DFT results

Formula  Space group  Method  Volume per atom [Å^3/atom]
Pd2PtNi5  Cmmm  DFT-PBEsol  12.1